First-principles data

Compound; System; Theory; Remark; Result
restructured clean m-ZrO₂(001) after substituting 2 Br for each of 0.9 O atoms per nm²; reaction O(surface) + 2 HBr(g) → 2 Br(surface) + H2O(g), 1.07 nm² slab cell; HSE06//r2SCAN+rVV10; not checked against measurements; ΔE_r averaged over coverage from 0 to this value -2.61 eV
AlN(0001) with three F for every four top Al atoms, after adsorption of 2.0 HF per nm²; reaction HF(g) → HF(surface, split or whole), 1.00 nm² slab cell; HSE06//r2SCAN+rVV10; "not checked against measurements; a rebuilt layer, which a real surface needn't reach; the polar slab has an unscreened field"; "ΔE_r averaged over coverage from 0 to this value -1.83 eV; mean reaction energy between 1.0 nm⁻² and this coverage -2.14 eV"
initially bare 4H-SiC(11-20), after adsorbing 1.9 Cl per nm²; reaction 1/2 Cl2(g) → Cl(surface), 1.07 nm² cell; rev-vdW-DF2//r2SCAN+rVV10; r2SCAN+rVV10 missed its lab check on metals; ΔE_r averaged over coverage from 0 to this value -2.17 eV
N adsorbed on clean Al(100), coverage 18.9 nm⁻²; reaction 1/2 N2(g) → N(surface), 1.27 nm² slab cell; RPBE//r2SCAN+rVV10; "r2SCAN+rVV10 missed its lab check; a rebuilt layer, which a real surface needn't reach"; "ΔE_r averaged over coverage from 0 to this value -1.71 eV; mean reaction energy between 12.6 nm⁻² and this coverage -1.88 eV"
Ge(110)-H surface (one H on each top Ge atom) at an adsorbed HCl coverage of 0.7 per nm²; reaction HCl(g) → HCl(surface, split or whole), 1.36 nm² slab cell; RPA@PBEsol//r2SCAN+rVV10; "r2SCAN+rVV10 missed its lab check on metals; a rebuilt layer, which a real surface needn't reach"; ΔE_r averaged over coverage from 0 to this value 0.02 eV
Cl adsorbed on clean Au(100), coverage 0.7 nm⁻²; reaction Cl(g) → Cl(surface), 1.34 nm² slab cell; RPBE//r2SCAN+rVV10; r2SCAN+rVV10 missed its lab check; ΔE_r averaged over coverage from 0 to this value -2.18 eV
HF-adsorbed rutile SnO₂(110) (surface density 7.0 HF nm⁻², no preadsorbed species); reaction HF(g) → HF(surface, split or whole), 1.29 nm² slab cell; r2SCAN+rVV10; "not checked against measurements; sensitive to the slab's thickness"; "ΔE_r averaged over coverage from 0 to this value -1.65 eV; mean reaction energy between 4.7 nm⁻² and this coverage -0.72 eV"
initially clean InP(110) after adsorption of 16.3 Br atoms per nm²; reaction Br(g) → Br(surface), 1.47 nm² slab cell; RPBE//r2SCAN+rVV10; "r2SCAN+rVV10 missed its lab check on metals; a lower structure may exist; a rebuilt layer, which a real surface needn't reach"; ΔE_r averaged over coverage from 0 to this value -1.90 eV
clean TiO₂-terminated tetragonal SrTiO₃(001) surface after substitution of 7.4 O nm⁻² by 2 Cl each; reaction O(surface) + Cl2(g) → 2 Cl(surface) + 1/2 O2(g), 1.21 nm² slab cell; HSE06//r2SCAN+rVV10; "not checked against measurements; a rebuilt layer, which a real surface needn't reach"; ΔE_r averaged over coverage from 0 to this value -0.49 eV
initially bare Ir(111), after adsorbing 15.7 H per nm²; reaction H(g) → H(surface), 0.76 nm² cell; rev-vdW-DF2//r2SCAN+rVV10; r2SCAN+rVV10 missed its lab check; ΔE_r averaged over coverage from 0 to this value -2.88 eV
C54-TiSi₂(001), restructured from the clean surface, after adsorbing 3.8 F per nm²; reaction 1/2 F2(g) → F(surface), 1.57 nm² slab cell; RPBE//r2SCAN+rVV10; "not checked against measurements; a rebuilt layer, which a real surface needn't reach"; "ΔE_r averaged over coverage from 0 to this value -4.20 eV; mean reaction energy between 0.6 nm⁻² and this coverage -4.25 eV"
fluorinated bixbyite Y₂O₃(111) slab with 3.1 F_bridge per nm² plus 3.1 adsorbed HF per nm²; reaction HF(g) → HF(surface, split or whole), 1.94 nm² slab cell; HSE06//r2SCAN+rVV10; "not checked against measurements; a rebuilt layer, which a real surface needn't reach"; "ΔE_r averaged over coverage from 0 to this value -2.12 eV; mean reaction energy between 2.1 nm⁻² and this coverage -2.09 eV"
initially bare CoSi2(111), ending in a Si-Co-Si trilayer, after adsorbing 12.8 N per nm²; reaction 1/2 N2(g) → N(surface), 1.10 nm² cell; r2SCAN+rVV10; "not checked against measurements; a rebuilt layer, which a real surface needn't reach"; "ΔE_r averaged over coverage from 0 to this value -1.44 eV; mean reaction energy between 8.2 nm⁻² and this coverage -2.00 eV"
O adsorbed on clean Rh(111), coverage 5.4 nm⁻²; reaction 1/2 O2(g) → O(surface), 0.75 nm² slab cell; r2SCAN+rVV10; "this method missed its lab check; r2SCAN+rVV10's magnetism here may be an artefact"; "ΔE_r averaged over coverage from 0 to this value -2.16 eV; mean reaction energy between 4.0 nm⁻² and this coverage -1.82 eV"
initially clean MgO(100) with 11.4 nm⁻² O exchanged for S; reaction O(surface) + 1/2 S2(g) → S(surface) + 1/2 O2(g), 1.41 nm² slab cell; HSE06//r2SCAN+rVV10; "not checked against measurements; a rebuilt layer, which a real surface needn't reach; the slab may be too thin"; ΔE_r averaged over coverage from 0 to this value 2.31 eV
initially bare cubic TaN(100), after adsorbing 20.8 O per nm²; reaction 1/2 O2(g) → O(surface), 0.77 nm² cell; r2SCAN+rVV10; "not checked against measurements; a rebuilt layer, which a real surface needn't reach; r2SCAN+rVV10's magnetism here may be an artefact; the slab may be too thin; the starting surface has a lower form"; "ΔE_r averaged over coverage from 0 to this value -4.39 eV; mean reaction energy between 15.6 nm⁻² and this coverage -4.45 eV"